Computed values

K₂BaYSe₃Br in P2₁/m, No. 11 was studied in HSE06, where its calculated E_gap equals 2.8 eV.